MS0 run on Sr4SiGeF16 [C2/m] (remark: doubtful: it includes the strain energy of another functional's geometry) finished: ΔH_mix relative to Sr2SiF8 (C2/m) and Sr2GeF8 (C2/m) = 1.170 meV atom⁻¹